Ca1 Sr3 [Pm-3m], (1 1 1) face, 6.8 Å film; PBE; mean distance to the nearest neighbour: 3.961 Å; distance between the film's outermost nuclei: 3.314 Å; shortest distance between two atoms: 3.961 Å
TiHfCN [R3m], (11-20) surface, 6.3 Å film; PBEsol; mean distance to the nearest neighbour: 2.028 Å; distance between the film's outermost nuclei: 4.694 Å; shortest distance between two atoms: 1.967 Å
Br3 Cl1 Cr4 O4, freestanding sheet; PBEsol; mean distance to the nearest neighbour: 2.114 Å; height between the outermost atoms: 5.344 Å; lattice constant a: 6.457 Å; lattice constant b: 7.664 Å; mean distance from Br to its 2 nearest neighbours: 2.450 Å; mean distance from Cl to its 2 nearest neighbours: 2.307 Å
Mg1 S4 Zn3 [P3m1], (11-20) face, 7.7 Å film; PBEsol; mean distance to the nearest neighbour: 2.284 Å; distance between the film's outermost nuclei: 6.330 Å; shortest distance between two atoms: 2.237 Å
As2 Ga2 In1 Sb1 [P3m1], (11-20) face, 8.4 Å film; PBEsol; mean distance to the nearest neighbour: 2.515 Å; distance between the film's outermost nuclei: 7.116 Å; shortest distance between two atoms: 2.446 Å
Sc1 Te10 V1 [Amm2], freestanding sheet, 1 layer; PBE+D3(BJ); mean distance to the nearest neighbour: 2.824 Å; height between the outermost atoms: 5.187 Å; lattice constant a: 3.848 Å; lattice constant b: 13.46 Å
β-tin nitride, (0001) face, 3.4 Å film; r2SCAN; mean distance to the nearest neighbour: 2.013 Å; distance between the film's outermost nuclei: 3.030 Å; shortest distance between two atoms: 1.999 Å
Tl2ClI [Amm2], sheet, 1 layer; rev-vdW-DF2; mean distance to the nearest neighbour: 3.117 Å; height between the outermost atoms: 3.286 Å; lattice constant a: 4.765 Å